Calculated properties

monoclinic CaAuInGa (C2/m, no. 12)
functional: SOGGA
remark: doubtful: it includes the strain energy of another functional's geometry
heat of formation: -0.6 eV atom⁻¹

monoclinic CaPb₂SnTe₂S₂ (P2/m, no. 10)
functional: mBEEF
remark: doubtful: the cell's symmetry or starting geometry may have kept it from a lower structure
heat of formation: -0.8 eV atom⁻¹

trigonal Au₇In₃ (P3̄c1, no. 165)
functional: DFT (r2SCAN)
heat of formation: -0.2 eV atom⁻¹

monoclinic Li₃Ag₃Au₅ (Cm, no. 8)
functional: DFT (PBEsol)
heat of formation: -0.3 eV atom⁻¹

Pd2B (Pnnm)
functional: r²SCAN+SOC
heat of formation: -0.3 eV atom⁻¹

ScOCl (Pmmn)
functional: DFT (LDA)
remark: doubtful: it includes the strain energy of another functional's geometry
heat of formation: -3.3 eV atom⁻¹
measured: formation enthalpy = -3.307 eV/atom (298 K)

trigonal Sc₂HfIr₂ (P3̄m1, no. 164)
functional: DFT (r2SCAN)
heat of formation: -1.0 eV atom⁻¹

tetragonal ordered ScSbSe₀.₂₅S₀.₇₅ (I4mm, no. 107)
functional: hybrid DFT (HSE06)
remark: doubtful: it includes the strain energy of another functional's geometry
heat of formation: -1.2 eV atom⁻¹

monoclinic Ge₂SbS₃ (P2₁/m, no. 11)
functional: r²SCAN+SOC
remark: doubtful: it includes the strain energy of another functional's geometry
heat of formation: -0.2 eV atom⁻¹

Ba2MgAu (P4/mmm)
functional: DFT (PBEsol)
heat of formation: -0.3 eV atom⁻¹

orthorhombic Ni₅Sn (Cmmm, no. 65)
functional: DFT (PBEsol)
heat of formation: -0.1 eV atom⁻¹

orthorhombic Pt₃Sn₂ (Pnma, no. 62)
functional: DFT (r2SCAN)
heat of formation: -0.4 eV atom⁻¹

monoclinic SrZnSn₂ (P2₁/m, no. 11)
functional: DFT (r2SCAN)
heat of formation: -0.5 eV atom⁻¹

orthorhombic Zr₂Zn₃Al₂Sn (F222, no. 22)
functional: SevenNet-l3i5 (machine-learned potential)
heat of formation: -0.4 eV atom⁻¹

monoclinic Y₂Zr₂N₃ (C2/m, no. 12)
functional: DFT (PBEsol)
heat of formation: -1.6 eV atom⁻¹

rhombohedral ordered Ta₀.₂₅Nb₁.₇₅O₃ (R3, no. 146)
functional: SevenNet-l3i5+D3(BJ) (machine-learned potential)
heat of formation: -2.3 eV atom⁻¹